Crystal  Symmetry  System  Functional  Result
TlBiCl6  P312  -  rVV10  min. optical phonon freq. at Γ (imag. as negative) 29.21 cm⁻¹
CH2N4  P1  at 2 GPa  r²SCAN+D3(BJ)  min. optical phonon freq. at Γ (imag. as negative) 144.6 cm⁻¹
half-Heusler ZrCoAs  -  -  r²SCAN  min. optical phonon freq. at Γ (imag. as negative) 218.0 cm⁻¹; average κ_L at 300 K 21.16 W m-1 K-1; average κ_L at 300 K (isotopically pure) 21.86 W m-1 K-1
SrHfO3  Cmcm  ε_biax = +2% in the (001) plane  r²SCAN  min. optical phonon freq. at Γ (imag. as negative) -72.09 cm⁻¹; relative permittivity ε_r (electronic contribution, averaged over directions) 4.080; long-wavelength index of refraction (isotropic average) 2.020